BeAs$_2$ (C2/c), biaxial ε$_∥$ = +0.8%, (001) plane
functional: DFT-r2SCAN
calculated direct gap E$_g$,dir: 0.594 eV

BeS (P42/mnm)
functional: rVV10
calculated direct gap E$_g$,dir: 3.908 eV

Ga$_3$Al$_5$As$_8$ (Cm), Cm configuration, 50% heteroatomic pairs
functional: DFT-r2SCAN
calculated direct gap E$_g$,dir: 1.493 eV

LaScAl2O6 (R32)
functional: r2SCAN0
calculated direct gap E$_g$,dir: 6.782 eV

Cs$_6$OSe$_2$ (P-3m1), keeping the Rb$_6$OSe$_2$ lattice
functional: MVS
calculated direct gap E$_g$,dir: 3.051 eV

C$_3$H$_3$IN$_2$O$_3$ (P2$_1$/m), P = 3 GPa
functional: rVV10
calculated direct gap E$_g$,dir: 2.212 eV

Ag2Bi2ZrO4Se2 (I4/mmm), +1.5% biaxial strain in the (001) plane
functional: DFT (LDA)
calculated direct gap E$_g$,dir: 0.760 eV

C$_6$H$_5$FN$_2$ (P-1)
functional: DD-RSH-CAM
calculated direct gap E$_g$,dir: 6.416 eV

Sc$_6$S$_2$Se$_2$Te$_5$ (C2/m), P = 0.5 GPa
functional: HSE06+D3
calculated direct gap E$_g$,dir: 1.413 eV

CClN (Pmmn), keeping the CBrN lattice
functional: evGW@r2SCAN
calculated direct gap E$_g$,dir: 10.98 eV

C$_{14}$H$_6$Br$_2$O$_2$ (P-1), P = 2 GPa
functional: rVV10
calculated direct gap E$_g$,dir: 1.089 eV

InAl$_3$BP$_5$ (Cm)
functional: r2SCANh
calculated direct gap E$_g$,dir: 1.848 eV

BaMoO$_4$ (I4$_1$/a), P = 16 GPa
functional: DD-RSH-CAM
calculated direct gap E$_g$,dir: 7.042 eV
observed: BaMoO4 (scheelite, I41/a) at ambient pressure: optical gap 4.47 eV (powder, ball-milled 30 min at 850 rpm, crystallite size 27 nm, UV-Vis absorption)

alpha-WSnO$_4$
functional: PBE0
calculated direct gap E$_g$,dir: 2.926 eV
observed: WSnO4 (β (cubic), P213): band gap 2.7 eV (direct, approximate)

BiSbTe$_2$Se$_2$ (Cm), P = 0.5 GPa
functional: WC
remark: doubtful: the gap is so narrow that the bands may be crossed or inverted
calculated direct gap E$_g$,dir: 0.168 eV

Mg$_2$Ge$_3$ZnO$_6$ (Pm)
functional: DFT-HSE06
calculated direct gap E$_g$,dir: 2.621 eV
median energy of optical transitions: 7.191 eV